Calculated properties

Zr₈ZnC₄ (I4/m, #87) was studied in r²SCAN, where its ε_2 at 3 eV excluding the intraband (Drude) term equals 11 and its ε_2 at 5 eV excluding the intraband (Drude) term equals 9.9.